Simulation summary

DFT-r2SCAN run on PrRh2Zn4 in #139 finished: shear modulus = 45 GPa, Young's modulus = 121 GPa